Calculated properties

Task: estimate the HISS result for a Si substitutional paired with an interstitial H atom in cubic diamond (carbon) (net spin 1 μB at charge 0 and 0 μB at charge -1, in a metastable form at charge -1) (remark: the pair isn't bound at some charges).
Answer: ΔQ (0/-1) 0.37 amu^½ Å and largest atom displacement on changing charge state, 0/-1 0.05 Å

Task: estimate the HSE06 band edges on the r2SCAN+rVV10 line-up result for FE Hf0.5Zr0.5O2(111) (Pca2_1) between (111)-oriented iridium plates with no voltage across them (6 cation planes thick, ordered alloy, fcc Ir strained to fit the film, abrupt single-domain model, polarization counted from cubic fluorite, with 1/2 O added for each outermost cation at its top interface, polarized away from the top interface) (remark: this method missed its lab check).
Answer: electron barrier height for polarization directed away from the interface 3.34 eV, conduction-band offset from the electrode Fermi level (P toward the interface) 2.73 eV, hole injection barrier at the electrode from which the polarization points away 2.38 eV and hole barrier Φh at the interface with positive bound polarization charge 2.99 eV

Task: estimate the G0W0@ωB97X-D3(BJ)//ωB97X-D3(BJ) result for gaseous SnCl2(OMe) (name: dichloro(methoxo)tin) (remark: not checked against measurements).
Answer: ionization energy of occupied level 19, counted from the highest, degenerate levels grouped 24.8 eV, ionization energy of occupied level 20, counted from the highest, degenerate levels grouped 25.2 eV and ionization energy of occupied level 21, counted from the highest, degenerate levels grouped 30.7 eV

Q: What does LC-ωPBE-D3(BJ)/SMD//B3LYP-D4 give for the aqueous oxidation of the Si-Si bond of SiF-Si at a corner of a ten-atom cage cut from silicon and capped with H, as on a (111) face (a cluster model of silicon) by H2O2 with NH3 (3 further explicit waters, etchant at 1 mol/L, its parts already together, multistep oxidation) (remark: this method missed its lab check)?
A: The Gibbs energy change ΔG for forming the prereaction complex from the separated reactants at 25 °C is 28.1 kJ mol⁻¹, the G_rel of the Si–O bond-forming, H-transfer transition state TS1 (25 °C, zero at separated reactants) is 39.5 kJ mol⁻¹, the ΔG of the adduct intermediate with respect to the separate reactants at 25 °C is 36.0 kJ mol⁻¹, the Gibbs free energy of TS2 (Si–O formation, Si–Si and O–O cleavage, H transfer) relative to the separated reactants at 25 °C is 55.4 kJ mol⁻¹ and the product-complex free energy at 25 °C, referenced to the free reactants is -480.2 kJ mol⁻¹.

Task: estimate the LAK on r2SCAN geometries result for an O atom (bonded to 2 In and 1 Ga; 3.88 Å from the defect) at two interstitial H from a split H2 (charge 0; as one H on metal and a hydroxyl; the metals nearest to either H are Zn at 1.7 Å, Zn at 1.7 Å, Zn at 2.3 Å, Ga at 2.4 Å and Ga at 2.6 Å) in amorphous InGaZnO4 with a low mass density of 5.53 g cm⁻³ (remark: such values missed their lab check; a learned potential made the glass).
Answer: NQCC C_Q for ¹⁷O 5.36 MHz

Q: What does r2SCAN-D4//ωB97X-D3(BJ) give for the reactant complex of the gas-phase abstraction Pt(CH3)3Cp + Cl → Pt(CH2)(CH3)2Cp + HCl (doublet) (remark: not checked against measurements)?
A: The H_rel (298 K, separated reactants as zero) is -141.0 kJ mol⁻¹.

Task: estimate the HSE06 hybrid DFT result for a Sr-on-Ga substitution in corundum-type gallium oxide (remark: the carriers may be the host's own; a charge may not be stable; a further charge may be stable; not checked against measurements).
Answer: maximum stable charge state 3 e

Task: estimate the harmonic transition-state theory on RPBE//rev-vdW-DF2 result for the reaction CH3C(CH3)OH* → CH3C(CH2)OH* + H* on W(110).
Answer: log10 of the rate constant of the forward reaction in s⁻¹ at 200 °C 8.5, log10 of the rate constant of the forward reaction in s⁻¹ at 300 °C 9.3, log10 of the rate constant of the forward reaction in s⁻¹ at 400 °C 9.8 and log10(k_rev/s⁻¹) at 300 °C, per site at unit coverages 1.3

Task: estimate the RPBE result for cluster of 6 Mn atoms on Cu(100) (unreacted with the surface) (remark: the same calculation in r2SCAN+rVV10 missed its lab check; a larger cell may hold a lower, longer shape).
Answer: energy difference between heaped or upright and flat-lying structures (former minus latter) 0.57 eV

Task: estimate the ωB97M-V//ωB97X-D3(BJ) result for the gas-phase protolysis TaCl5 + HBr → TaBrCl4 + HCl.
Answer: transmission coefficient κ (Eckart tunneling, highest TS, 100 °C) 1.2, transmission coefficient κ (Eckart tunneling, highest TS, 200 °C) 1.1, transmission coefficient κ (Eckart tunneling, highest TS, 300 °C) 1.1 and transmission coefficient κ (Eckart tunneling, highest TS, 400 °C) 1.1

Q: What does r2SCAN+rVV10 give for lutetium-doped o-HfO2 (Pbcn), dopant content 6.25% of cation sites, compensating oxygen-vacancy content 1.56% of oxygen sites (clamped to the polar phase's (001) plane at -2% biaxial strain, in its own lowest orientation, one quasi-random Hf30Lu2O63 cell)?
A: The Bader charge of Lu (average) is 2.22 e, the Bader charge of Hf (average) is 2.73 e and the Bader charge of O (average) is -1.37 e.

Q: What does HSE06 on r2SCAN geometries give for an O atom (bonded to 1 In, 1 Ga and 1 Zn; 2.91 Å from the defect) at an O vacancy with one H 3.1 Å away (charge -1; as H on metal; the missing O was bonded to 1 Ga and 2 Zn; the metals nearest to the vacant site are Zn at 1.6 Å, Ga at 1.6 Å, Zn at 2.2 Å, Zn at 2.6 Å and In at 3.3 Å) in amorphous oxide with a metal composition of In:Ga:Zn = 2:1:1 (remark: such values missed their lab check; a learned potential made the glass; the structure isn't a minimum in HSE06; it may ionize in a larger cell; metals trap two of the electrons, and in HSE06 such forms are almost never as stable as charge +1)?
A: The NQCC C_Q for ¹⁷O is 4.52 MHz.

Q: What does r2SCAN+rVV10 give for the etch step *GeF + *O + HF(g) + HF(g) → *GeF-F + *O-H + HF(g) (HF splitting its H-F bond over GeF and O, with a second HF as the proton's relay) on fluorinated rutile GeO2(110) with 5.6 terminal and 5.6 bridging F per nm² (1.07 nm² cell) (remark: not checked against measurements; sensitive to the slab's thickness)?
A: The total adsorption energy of the two co-adsorbed reactants (negative for exothermic adsorption) is -0.81 eV.

Q: What does DFT (PBEsol) give for He(i) migration in zinc-blende aluminum arsenide (F-43m) (path: the lowest for long-range travel, charge 0) (remark: not checked against measurements)?
A: The lowest principal value of the elastic dipole difference, saddle point minus orientation-averaged ground state (positive = expansive) is -2.0 eV, the middle eigenvalue of ΔP = P_saddle − ⟨P_ground state⟩, with ⟨ ⟩ the average over orientations (positive for lattice expansion) is 2.8 eV and the largest eigenvalue of ΔPij = Pij(saddle) − ⟨Pij(ground state)⟩ averaged over orientations (positive for lattice expansion) is 2.8 eV.

Task: estimate the LAK with a full core hole on r2SCAN geometries result for an O atom (neighbours Zn at 1.98 Å (which has 4 O), Ga at 2.00 Å (5 O), Zn at 2.05 Å (4 O), In at 2.28 Å (6 O)) in amorphous oxide with a metal composition of In:Ga:Zn = 2:1:3 (defect-free, quenched sample 6, 1 eV broadening, energy scale calibrated to ZnO's measured peak) (remark: such values missed their lab check; a learned potential made the glass).
Answer: oxygen K-edge XAS onset (0.25 Mb cross-section threshold) 532.32 eV, O K-edge absorption centroid position in the 528–548 eV window 538.00 eV, O K-edge XAS peak position (1st of 4 peaks) 534.0 eV, absorption peak position E_peak at the O K edge (peak 2 of 4) 535.4 eV, O K-edge XAS peak energy E_peak (3rd of 4) 538.2 eV and E_peak (O K-edge XAS, peak 4 of 4) 541.9 eV

Q: What does PW6B95-D3(BJ)//ωB97X-D3(BJ) give for the gas-phase ligand exchange ReF6 + Zn(C2H5)2 → Re(C2H5)F5 + Zn(C2H5)F (remark: not checked against measurements; strong spin-orbit coupling is left out)?
A: The reaction enthalpy ΔHr (298 K) is -48.8 kJ mol⁻¹.

Q: What does r2SCAN with semicore states give for a Ga atom (bonded to 4 O at 1.83 to 1.88 Å) in amorphous Ga-Zn-O with Ga:Zn = 1:2 (defect-free, quenched sample 5) (remark: such values missed their lab check; a learned potential made the glass)?
A: The C_Q (e²qQ/h) of ⁷¹Ga is 16.8 MHz.

Q: What does HSE06 hybrid DFT give for a vanadium-on-B substitution in c-boron nitride (charge -1, spin 3/2, about C3v symmetry, nucleus: N with 3 B at 1.50 to 1.51 Å and 1 V at 1.86 Å, 1.86 Å from the atom with the most spin, mean of 3 alike)?
A: The integrated p spin density inside the atomic PAW sphere is -0.012 electrons.

Q: What does r2SCAN+rVV10 give for the etch step (*Si)(*SiH)2SiH + F(g) → (*Si)(*SiH)2Si• + HF(g) (F• taking H) on Si(110), with one H on each top Si atom (1.25 nm² cell) (remark: not checked against measurements)?
A: The energy of the separated products relative to the separated reactants is -2.50 eV, the reaction energy ΔEr (free reactants to adsorbed products, desorption excluded) is -2.70 eV and the desorption energy of the gas-phase product is 0.20 eV.

Task: estimate the TASK on r2SCAN+rVV10 geometries result for a shorted capacitor of tetragonal (P4mm) PbZr0.5Ti0.5O3 (001) between Au(001) electrodes (17 cation planes thick, ending in PbO, ordered alloy, fcc Au strained to fit the film, abrupt single-domain model) (remark: the same calculation in r2SCAN+rVV10 missed its lab check; includes any change in the interface's bonding).
Answer: n-type Schottky barrier for P away from the electrode relative to P toward it 1.36 eV

Task: estimate the ωB97M-V/SMD//B3LYP-D4 result for the first intermediate in the aqueous cleavage of the Si-O bond of SiF3-OZr(OH)3 (a cluster model of a silicate of Zr) by water (3 further explicit waters, in pure water, associative path; at this point: adduct).
Answer: Si–O(leaving group) Wiberg bond index 0.74, IAO charge on the central Si atom 1.98 e and IAO charge on the leaving O -0.92 e

Q: What does DD-PBE0 on HSE06 geometries give for Os on Ti's site in rutile TiO2 (P42/mnm) (charge -1, spin 1/2, about C2h symmetry, nucleus: Os with 6 O at 2.00 to 2.06 Å, part of the defect and with the most spin) (remark: transition-metal guests' couplings missed their lab check; much of the isotropic part may be the PAW potential's error; the PAW potential made test molecules' isotropic parts too large; the orbital term is left out, and may be large; the isotropic part lacks core polarization)?
A: The ¹⁸⁹Os isotropic hyperfine coupling constant is -319 MHz.

Q: What does rev-vdW-DF2 give for an ordered monolayer of the carboxylic acid C13H23F3O2 (R-COOH → RCOO* + ½ H2, R = 12,12,12-trifluorododecyl) on bare Au(111) surface (3.43 molecules per nm², 1 per cell) (remark: this kind of calculation missed its lab check; such tilts were far too large; without the herringbone reconstruction)?
A: The chain tilt angle from the surface normal is 51 degrees.

Q: What does optB88-vdW//rev-vdW-DF2 give for the formation of 2 NH2* from N2H4* on Mo(110) at a precoverage of 2.9 (CH3)3CN nm⁻² (1.75 nm² cell) (remark: the same calculation in rev-vdW-DF2 missed its lab check on clean surfaces' barriers; any barrier to entering the layer is left out)?
A: The transition-state energy referenced to the vapour-phase reactant is -0.86 eV.

Task: estimate the ωB97M-V//ωB97X-D3(BJ) result for the product complex of the gas-phase abstraction Pt(CH3)2(cod) + F → Pt(cyclo[CH2CH2CHCHCH2CHCHCH])(CH3)2 + HF (doublet; cod: 1,5-cyclooctadiene) (remark: not checked against measurements).
Answer: H_rel (298 K, separated reactants as zero) -216.9 kJ mol⁻¹

Task: estimate the PBEsol + Kubo-Greenwood result for the amorphous phase of Ru54Mo36N10 (melt-quenched, atoms at rest) (remark: the same calculation in r2SCAN missed its lab check on glasses; a learned potential made the glass).
Answer: residual resistivity ρ0 112 μΩ-cm

Task: estimate the HSE06 hybrid DFT result for Tc on Zn's site in wurtzite ZnO (P63mc) (charge +1, spin 2, about Cs symmetry).
Answer: total spin population on the O atoms 0.65 electrons, total spin population on the Tc atoms 3.25 electrons and total spin population on the Zn atoms 0.09 electrons

Q: What does HSE06 hybrid DFT give for a Mo-on-B substitution in zinc-blende boron arsenide (neutral, 1 unpaired electron) (remark: rough, as its electronic state depends on the k-points)?
A: The molybdenum–arsenic distance for the 4 closest arsenic neighbors is 2.33 Å and the Mo–As bond-stretching stiffness for each of the 4 As atoms closest to Mo is 16.9 eV/Å².

Q: What does HSE06 on r2SCAN+rVV10 geometries give for polar orthorhombic (Pca21) Hf0.5Zr0.5O2 with Ca on 6.25% of the cation sites and Ta on 12.5% of the cation sites (stress-free, one quasi-random Hf13Zr13Ta4Ca2O64 cell, lowest unconstrained path found for polarization reversal in 32 formula units)?
A: The calculated VBM–CBM gap (at the transition state) is 5.33 eV.

Q: What does r2SCAN meta-GGA give for Ga solute in Al (aluminum) (Fm-3m) (remark: this method missed its lab check on differences between solutes)?
A: The equilibrium Ea for diffusion via vacancies, from the ground-state site is 1.42 eV.

Task: estimate the G0W0@ωB97X-D3(BJ)//ωB97X-D3(BJ) result for gaseous Cu(acac) (name: (acetylacetonato)copper) (remark: not checked against measurements).
Answer: ionization energy of occupied level 7, counted from the highest, degenerate levels grouped 11.1 eV, ionization energy of occupied level 8, counted from the highest, degenerate levels grouped 12.5 eV, ionization energy of occupied level 9, counted from the highest, degenerate levels grouped 12.9 eV, ionization energy of occupied level 10, counted from the highest, degenerate levels grouped 13.7 eV, ionization energy of occupied level 11, counted from the highest, degenerate levels grouped 13.7 eV and ionization energy of occupied level 12, counted from the highest, degenerate levels grouped 14.2 eV

Task: estimate the r2SCAN+rVV10 result for hydroxylated monoclinic ZrO2(-111), with 4.5 bridging OH per nm², after adsorbing 0.8 HCl per nm² (1.33 nm² cell) (remark: a rebuilt layer, which a real surface needn't reach; from a provisional projection).
Answer: ICOHP(Cl-Zr), mean for added Cl bonded to 1 Zr -3.10 eV and average Cl–Zr ICOBI of added Cl atoms coordinated to 1 Zr 0.49